DFT results

rhombohedral SiC3 (R3m), (11-20) surface, 5.6 Å thick film
functional: GGA-PBEsol
electron affinity: 4.67 eV

trigonal FeMg2SrH8 (P-3m1), (10-10) surface, 3.9 Å thick film
functional: GGA-PBEsol
remark: doubtful
electron affinity: 2.00 eV

rock salt LiCl, (1 1 0) surface, 3.6 Å thick film
functional: r²SCAN
electron affinity: 1.36 eV

beta-AlGaO3 (C2/m), (0 0 1) surface, 22.4 Å thick film
functional: GGA-PBE
electron affinity: 5.51 eV